First-principles data

Within BEEF-vdW, the (001) surface of NiB (Pnma) (11.8 Å film) is found to have a calculated energy gap of 0.0 eV. Measurements on bulk NiB (Cmcm) find a band gap of 0 eV (metallic, no gap).
Within DFT-LDA, a sheet of NaH3O2 (Pbca) (1L) is found to have an EA of 1.6 eV.
ordered In0.5Al0.5P0.75Sb0.125As0.125 (Cm) was studied in PET-MAD-S 1.6 (machine-learned potential), where its longitudinal sound velocity v_l (polycrystalline) equals 5.198 km s⁻¹, its transverse sound velocity v_t of the polycrystalline aggregate equals 2.845 km s⁻¹ and its θ_D^el equals 326.1 K.
Within HSE06 hybrid DFT, zinc replacing rhodium in CsCl-type rhodium aluminide (on 1 of 32 sublattice sites) (remark: doubtful) is found to have a substitution energy E_sub of 3.4 eV.
Within rev-vdW-DF2, a neutral missing sulfur atom (site 6 of 7) in In2Sn3S7 (P21/m) (48-atom cell, μ_i = μ_i(pure element)) (remark: doubtful: it includes the strain energy of another functional's geometry) is found to have a defect formation energy of 1.7 eV.
Al substituting for Mo in beta-MoB2 (R-3m) (1 in 8) was studied in DFT (PBEsol), where its substitution energy E_sub equals 1.7 eV.
Within HSE06 hybrid DFT, a neutral Sc-on-Ni antisite in ScNi2Au (P4/mmm) (32-atom cell) (remark: doubtful) is found to have a mean density of states in a window of roughly ±0.4 eV centred on E_F of 0.270 states/eV per atom.
Within DFT (PBEsol), the (100) face of WRuNi2 (I4/mmm) (film thickness 3.6 Å) is found to have a mean density of states in a window of roughly ±0.2 eV centred on E_F of 0.948 states/eV per atom.
Within TM, a neutral missing indium atom in Ca4InSb (P4/mmm) (periodic cell with 24 atoms) is found to have a mean density of states in a window of roughly ±0.4 eV centred on E_F of 0.550 states/eV per atom.
Within DFT (PBEsol), the (100) face of SrCo2Ga2 (I4/mmm) (film thickness 8.3 Å) is found to have an electron work function of 3.7 eV.
Pb substituting for Al (site 1 of 2) in Ga2Al3N5 (I-4m2) (1 in 15) was studied in r2SCAN meta-GGA, where its a-axis lattice constant equals 3.154 Å, its lattice parameter c equals 22.29 Å, its average nearest-neighbor distance at the 4-coordinate dopant site equals 2.255 Å and its volume change per atom equals 2.696 %.
Pb2Ti3O8 (C2/m) was studied in DFT (PBEsol), where its enthalpy of formation equals -2.5 eV atom⁻¹.
Within DFT-LDA, the (001) face of Bi3GaO6 (P21/c) (film thickness 16.2 Å) (remark: doubtful: the cells may differ in a second way, such as a distortion that only some of them made, so their differences needn't come from the stated change) is found to have an ionisation energy of 5.1 eV.
Ta3GaN (Cmcm) was studied in r²SCAN+SOC (remark: doubtful: it includes the strain energy of another functional's geometry), where its enthalpy of formation equals -0.7 eV atom⁻¹.
The (010) face of Sr4O3F2 (C2/m) (film thickness 3.6 Å) was studied in r2SCAN meta-GGA, where its surface formation energy equals 0.9 J m⁻².
A neutral Mn vacancy (next to 7 Ni and 5 Pd) in Mn2FePd3Ni6 (Amm2) (24-atom cell) was studied in r2SCAN meta-GGA, where its mean density of states in a window of roughly ±0.4 eV centred on E_F equals 0.657 states/eV per atom, its near-E_F spin polarization equals -55.24 %, its total spin magnetic moment of the cell equals 28.03 μ_B and its highest spin moment of any atom equals 3.871 μ_B.